| Crystal | Space group | Method | Electronic DOS in a window of about ±0.4 eV centered on the Fermi energy [states/eV per atom] |
|---|---|---|---|
| Al₈C₃N₄ | No. 166 | DFT-LDA | 0.084 |